Calculated properties

Crystal  System  Functional  Remark  E$_{up}$ − E$_{down}$ per unit area [J/m^2]
short-circuited Ru(0001)/Hf$_{0.5}$Zr$_{0.5}$O$_{2}$(111)/Ru(0001) capacitor with a polar Pca2_1 film  6 cation planes thick, ordered alloy, hcp Ru strained to fit the film, abrupt single-domain model, polarization counted from cubic fluorite, with Pt in place of the metal of the electrode's first plane at its top interface  PBEsol with a finer k-mesh on r2SCAN+rVV10 geometries  not checked against measurements  -0.43
short-circuited W(110)/Hf$_{0.5}$Zr$_{0.5}$O$_{2}$(001)/W(110) capacitor with a polar Pca2_1 film  8 cation planes thick, ordered alloy, bcc W strained to fit the film, abrupt single-domain model, polarization counted from cubic fluorite, with Sr in place of all the outermost cations and 1 O removed for each outermost cation at its top interface  RPBE on r2SCAN+rVV10 geometries  not checked against measurements; an energy is sensitive to the k-mesh  0.03
a shorted capacitor of polar (Pca21) HfO2 (001) between W(110) electrodes  8 cation planes thick, bcc W strained to fit the film, abrupt single-domain model, polarization counted from cubic fluorite, with 1/2 O removed and 1/2 N added for each outermost cation at its top interface  PBEsol with a finer k-mesh on r2SCAN+rVV10 geometries  not checked against measurements  0.08
shorted FeCAP made of (001)-oriented Pca21 Hf$_{0.5}$Zr$_{0.5}$O$_{2}$ and (111)-oriented, titanium-terminated TiN electrodes  8 cation planes thick, ordered alloy, rock-salt TiN strained to fit the film, single domain, polarization counted from cubic fluorite, with Al in place of all the outermost cations and 1/2 O removed for each outermost cation at its top interface  spin-polarized r2SCAN+rVV10 on geometries relaxed without spin  not checked against measurements; an interface reacted  -0.50
short-circuited Al(001)/PbTiO$_{3}$(001)/Al(001) capacitor with a tetragonal P4mm film  16 cation planes thick, TiO$_{2}$ bottom and PbO top terminations, fcc Al coherently strained to the film, atomically sharp monodomain model  PBEsol on r2SCAN+rVV10 geometries  not checked against measurements; an electrode reconstructed  -0.37